Calculated properties

hydroxylated monoclinic HfO2(-111), with 2.3 terminal OH and 2.3 bridging OH per nm², HfCl4 adsorbed on a full inhibitor layer of aniline (bound by aniline + OH* → C6H6N* + H2O; 4.6 per nm²), less one molecule per cell,, 1.31 nm² cell; ωB97M-V//r2SCAN+rVV10 (remark: not checked against measurements); energy of molecular adsorption, with negative values meaning bound: -0.76 eV
clean W(110), reaction [C4H9S]* + Si2Cl6 → Cl* + [C4H9S]Si(SiCl3)Cl2 at a full inhibitor layer of butanethiol (bound by BuSH → C4H9S* + ½ H2; 6.1 per nm²), less one molecule per cell,, in-plane cell area 1.48 nm², pressure of the gas 10 Pa; transition-state theory on rev-vdW-DF2//r2SCAN+rVV10 (remark: not checked against measurements; from a constrained structure, not a true saddle; the reference layer relaxed to a lower form; the top may be a constrained point on the way into the layer; with estimated vibrations); log10(r_net / s⁻¹) per site at 250 °C, competing reactions neglected: -16.2; log10(r_net / s⁻¹) per site at 400 °C, competing reactions neglected: -12.8; log10(r_net / s⁻¹) per site at 550 °C, competing reactions neglected: -10.6
amorphous Al2O3 with 7.2 OH per nm², trimethylindium adsorbed on a full inhibitor layer of aniline (bound by aniline + OH* → C6H6N* + H2O; 4.5 per nm²), 1.11 nm² cell; transition-state theory on HSE06-D3(BJ)//r2SCAN+rVV10 (remark: not checked against measurements; one patch of a glass that a learned potential made; the slab has a lower form; with estimated vibrations); Arrhenius activation energy Ea,des for desorption of the intact molecule, T = 250 °C: 0.42 eV; decadic logarithm of the molecular desorption rate constant in s⁻¹ at 150 °C: 11.3; decadic logarithm of the molecular desorption rate constant in s⁻¹ at 250 °C: 12.3; decadic logarithm of the molecular desorption rate constant in s⁻¹ at 350 °C: 12.9
bare Ru(0001), reaction Hf(NMe2)4 → C8H23HfN4* + H* (by C-H scission; Hf(NMe2)4 = tetrakis(dimethylamido)hafnium) at a full inhibitor layer of 1,3-diisopropylimidazol-2-ylidene (bound by IiPr → C9H15N2* + ½ H2; 1.9 per nm²), 1.57 nm² cell; optB88-vdW//r2SCAN+rVV10 (remark: not checked against measurements; a product has no bond to the surface, and might desorb); ΔE_rxn (separated reactants → adsorbed products): -0.03 eV
clean Cu(111), reaction Hf(MeCp)2Me2 → C14H19Hf* + H* (by C-H scission; Hf(MeCp)2Me2 = dimethylbis(methylcyclopentadienyl)hafnium) at a full inhibitor layer of butanethiol (bound by BuSH → C4H9S* + ½ H2; 6.1 per nm²), in-plane cell area 1.48 nm², pressure of the gas 10 Pa; transition-state theory on optB88-vdW//r2SCAN+rVV10 (remark: not checked against measurements; a surface atom is drawn up, over an unknown barrier; from a constrained structure, not a true saddle; the final products' energy is unknown; with estimated vibrations); log10(r_net / s⁻¹) per site at 150 °C, competing reactions neglected: -36.3; log10(r_net / s⁻¹) per site at 250 °C, competing reactions neglected: -29.5; log10(r_net / s⁻¹) per site at 350 °C, competing reactions neglected: -24.8
bare TiC(100) versus amorphous SiO2 with 4.1 OH per nm², initial uptake of Mo(CO)6 with no inhibitor, precursor at 10 Pa; transition-state theory on r2SCAN+rVV10 (no better than guessing on published processes) (remark: this method missed its lab check on sticking probabilities; first steps on ideal surfaces, not a film's selectivity; one patch of a glass that a learned potential made; the limits are for a further step that takes 1 s or no time; the slab has a lower form; this approach missed its lab check on selectivity; uptake on TiC(100) may be too low); lower limit of the base-10 logarithm of the rate of uptake on TiC(100) relative to that on SiO2 at 250 °C: 4.1; lower limit of the base-10 logarithm of the rate of uptake on TiC(100) relative to that on SiO2 at 350 °C: 0.8; upper end of the estimated range of log10 of the TiC(100)-to-SiO2 uptake rate ratio at 250 °C: 8.8; upper end of the estimated range of log10 of the TiC(100)-to-SiO2 uptake rate ratio at 350 °C: 7.8
disordered RuO2 layer on Ru(0001), with 3.8 OH per nm² (a model of ruthenium's native oxide), reaction O-H* + HfCp2Cl2 → O-Hf(C5H5)2Cl* + HCl (HfCp2Cl2 = dichlorobis(cyclopentadienyl)hafnium), 1.57 nm² cell; optB88-vdW//r2SCAN+rVV10 (remark: r2SCAN+rVV10 missed its lab check on barriers; a lower path may exist; its electronic state is in doubt; one patch of a glass that a learned potential made); TS energy relative to separated reactants: -0.80 eV
methylated amorphous SiO2 (a model of SiOCH), with 2.8 Si-CH3 and 1.4 OH per nm², carrying the product of O-H* + MoCp2H2 → O-MoH2(C5H5)* + CpH, reaction MoH2(C5H5)* + H2 → MoH3* + CpH, 1.45 nm² surface unit cell; rev-vdW-DF2//r2SCAN+rVV10 (remark: not checked against measurements; one patch of a glass that a learned potential made; the slab may have a lower form); reaction energy to the fully separated products, referenced to the separated reactants: 3.21 eV
hydroxylated hexagonal La2O3(0001), with 10.0 OH per nm², reaction [C6H6N]* + MoO2Cl2 → Cl* + [C6H6N]MoO2Cl at a full inhibitor layer of aniline (bound by aniline + OH* → C6H6N* + H2O; 3.3 per nm²), 1.20 nm² cell; HSE06-D3(BJ)//r2SCAN+rVV10 (remark: not checked against measurements; other bonds change too; the slab has a lower form; the surface has many forms, and lower ones may exist); ΔE_rxn (separated reactants → adsorbed products): -1.94 eV
AlN(0001) (3 NH2 + 1 NH3 on every four surface Al atoms) with the surface product of N-H* + MoO2Br2 → N-MoO2Br* + HBr, reaction MoO2Br* + H2 → MoHO2* + HBr, in-plane cell area 1.00 nm², pressure of the gas 10 Pa; transition-state theory on r2SCAN+rVV10 (remark: not checked against measurements; an unconfirmed saddle; the adsorbed by-product has given its proton to another atom; the polar slab has an unscreened field; the precursor's own reaction is doubtful; with estimated vibrations); log10(r_net / s⁻¹) per site at 150 °C, competing reactions neglected: -13.6; log10(r_net / s⁻¹) per site at 250 °C, competing reactions neglected: -10.3; log10(r_net / s⁻¹) per site at 350 °C, competing reactions neglected: -8.0; log10(r_net / s⁻¹) per site at 450 °C, competing reactions neglected: -6.3
clean Pt(111), MoO2Cl2 adsorbed on a full inhibitor layer of butanal (bound by butanal → C4H7O* + ½ H2; 5.4 per nm²), in-plane cell area 1.67 nm², pressure of the gas 10 Pa; transition-state theory on rev-vdW-DF2//r2SCAN+rVV10 (remark: not checked against measurements; the reference layer relaxed to a lower form; with estimated vibrations); log10(equilibrium coverage) of the molecularly adsorbed species at 400 °C, as a fraction of sites and with reactions neglected: -10.8
clean TiN (100) facet, reaction Mo(CO)6 → Mo(CO)5* + CO* at a full inhibitor layer of butylphosphonic acid (bound by BuPO3H2 → PC4H10O3* + ½ H2; 5.6 per nm²), less one molecule per cell,, 1.78 nm² surface unit cell; optB88-vdW//r2SCAN+rVV10 (remark: not checked against measurements; a surface atom is drawn up, over an unknown barrier; from a constrained structure, not a true saddle; its electronic state is in doubt); activation energy from the adsorbed state: 6.06 eV
wurtzite ZnO(0001) surface hydroxylated with 5.6 OH/nm² at bridging sites, reaction O-H* + Hf(NEtMe)4 → O-Hf(NEtMe)3* + HNEtMe (Hf(NEtMe)4 = tetrakis(ethylmethylamido)hafnium), in-plane cell area 1.08 nm², pressure of the gas 10 Pa; transition-state theory on optB88-vdW//r2SCAN+rVV10 (remark: not checked against measurements; other bonds change too; the polar slab has an unscreened field; with estimated vibrations); EA (Arrhenius) for volatile product desorption at 250 °C: 0.58 eV; log10 of the desorption rate constant of the gaseous product in s⁻¹ at 250 °C: 10.4
H-terminated Ge(100)-(2×1), one H per surface dimer atom, reaction Ge-H* + Ru(EtCp)2 → Ge-Ru(EtCp)* + EtCpH (Ru(EtCp)2 = bis(ethylcyclopentadienyl)ruthenium), in-plane cell area 1.28 nm², pressure of the gas 10 Pa; transition-state theory on r2SCAN+rVV10 (remark: this method missed its lab check on sticking probabilities; a lower path may exist; with estimated vibrations); log10 A (s⁻¹), reaction from the adsorbed state, 250 °C: 12.6; log10(k/s⁻¹) from the adsorbed state at 250 °C: -1.8
Mo(110), with half a layer of O in threefold hollows (2×1), reaction Hf(NMe2)4 → C8H23HfN4* + H* (by C-H scission, on the surface's metal atoms; Hf(NMe2)4 = tetrakis(dimethylamido)hafnium) at a full inhibitor layer of butanethiol (bound by BuSH → C4H9S* + ½ H2; 5.0 per nm²), 1.82 nm² cell, gas at 10 Pa; transition-state theory on rev-vdW-DF2//r2SCAN+rVV10 (remark: not checked against measurements; a higher saddle may lie on the way; an unconfirmed saddle; its electronic state is in doubt; with estimated vibrations); log10(k/s⁻¹) from the adsorbed state at 250 °C: -30.2
amorphous MoO3 with 4.1 OH/nm² (model of the native oxide on Mo), bis(ethylcyclopentadienyl)ruthenium adsorbed on a full inhibitor layer of acetic acid (bound by AcOH + OH* → C2H3O2* + H2O; 4.1 per nm²), less one molecule per cell,, in-plane cell area 1.46 nm², pressure of the gas 10 Pa; transition-state theory on r2SCAN+rVV10 (remark: not checked against measurements; a structure isn't fully relaxed; one patch of a glass that a learned potential made; the reference layer relaxed to a lower form; with estimated vibrations); log10(equilibrium coverage) of the molecularly adsorbed species at 250 °C, as a fraction of sites and with reactions neglected: -7.9
amorphous TiO2 with 4.1 OH per nm² after the reaction O-H* + MoO2(acac)2 → O-MoO2(acac)* + Hacac, reaction MoO2(acac)* + H2 → (MoO2(acac)·H2)* (with its H-H bond parted), in-plane cell area 1.46 nm², pressure of the gas 10 Pa; transition-state theory on r2SCAN+rVV10 (remark: not checked against measurements; one patch of a glass that a learned potential made; the precursor's own reaction is doubtful; with estimated vibrations); log10 A (s⁻¹), reaction from the adsorbed state, 250 °C: 11.8; log10(k/s⁻¹) from the adsorbed state at 250 °C: -7.3
H/Si0.5Ge0.5(100)-(2×1) (two H per dimer, one on each atom), reaction Si-H* + Hf(NEtMe)4 → Si-NEtMe* + HfH(NEtMe)3 (Hf(NEtMe)4 = tetrakis(ethylmethylamido)hafnium), 1.22 nm² surface unit cell; ωB97M-V//r2SCAN+rVV10 (remark: r2SCAN+rVV10 missed its lab check on barriers; a lower path may exist; crowded by its periodic images; one random arrangement of the alloy); activation energy from the adsorbed state: 0.96 eV; TS energy relative to separated reactants: -0.05 eV
a-Si3N4 with an areal density of 4.3 per nm² for NH2 and 4.3 per nm² for NH, reaction Si(NCO)4 → SiC4N4O4* (in which the surface's Si-N bond parts), 1.16 nm² surface unit cell; HSE06-D3(BJ)//r2SCAN+rVV10 (remark: r2SCAN+rVV10 missed its lab check on barriers; its edge-sharing tetrahedra may be unusually reactive; one patch of a glass that a learned potential made; the adsorbed and transition states count from slightly different forms of the surface; the reference surface relaxed to a lower form; the slab has a lower form; the surface rearranged as it relaxed); activation energy from the adsorbed state: 0.74 eV
bare β-Mo2N(001), reaction HfCl4 → HfCl3* + Cl*, 1.44 nm² surface unit cell; rev-vdW-DF2//r2SCAN+rVV10 (remark: not checked against measurements; its electronic state is in doubt; r2SCAN+rVV10's magnetism here may be an artefact; the product is barely a minimum; the slab has a lower form); ΔE_rxn (separated reactants → adsorbed products): -2.67 eV
Cu2O(100) with 5.6 bridging OH per nm² (a model of copper's native oxide), carrying the product of O-H* + Mo(NMe2)4 → O-Mo(NMe2)3* + HNMe2, reaction Mo(NMe2)3* + H2 → MoH(NMe2)2* + HNMe2, 1.43 nm² cell, gas at 10 Pa; transition-state theory on rev-vdW-DF2//r2SCAN+rVV10 (remark: not checked against measurements; a structure isn't fully relaxed; its electronic state is in doubt); log10(r_net / s⁻¹) per site at 150 °C, competing reactions neglected: -10.6; log10(r_net / s⁻¹) per site at 250 °C, competing reactions neglected: -8.2; log10(r_net / s⁻¹) per site at 350 °C, competing reactions neglected: -6.6; log10(r_net / s⁻¹) per site at 450 °C, competing reactions neglected: -5.4
amorphous Ta2O5 with 4.7 OH per nm², carrying the product of O-H* + Ru(acac)3 → O-Ru(acac)2* + Hacac, H2 adsorbed, 1.27 nm² cell, gas at 10 Pa; transition-state theory on rev-vdW-DF2//r2SCAN+rVV10 (remark: not checked against measurements; a structure isn't fully relaxed; one patch of a glass that a learned potential made; the slab has a lower form); log10(equilibrium coverage) of the molecularly adsorbed species at 250 °C, as a fraction of sites and with reactions neglected: -5.2
pristine cubic TaN(100), distorted, reaction Ru(EtCp)(NC4H4) → Ru(NC4H4)* + EtCp* (Ru(EtCp)(NC4H4) = (ethylcyclopentadienyl)(pyrrolyl)ruthenium), in-plane cell area 1.54 nm², pressure of the gas 10 Pa; transition-state theory on optB88-vdW//r2SCAN+rVV10 (remark: r2SCAN+rVV10 missed its lab check on sticking probabilities; a higher saddle may lie on the way; a structure isn't fully relaxed; crowded by its periodic images; its electronic state is in doubt; the adsorbed molecule has a nearly broken bond; the ideal slab's distortion is peculiar to this cell; with estimated vibrations); log10(k/s⁻¹) from the adsorbed state at 250 °C: 0.4
clean Rh(111), reaction Ru(EtCp)2 → C14H17Ru* + H* (by C-H scission; Ru(EtCp)2 = bis(ethylcyclopentadienyl)ruthenium), in-plane cell area 0.99 nm², pressure of the gas 10 Pa; transition-state theory on r2SCAN+rVV10 (remark: this method missed its lab check on sticking probabilities; a higher saddle may lie on the way; crowded by its periodic images; r2SCAN+rVV10's magnetism here may be an artefact; the adsorbed molecule has a nearly broken bond; with estimated vibrations); Arrhenius activation energy for reaction from the adsorbed state (250 °C): 0.75 eV; log10 A (s⁻¹), reaction from the adsorbed state, 250 °C: 13.2; log10(k/s⁻¹) from the adsorbed state at 250 °C: 6.0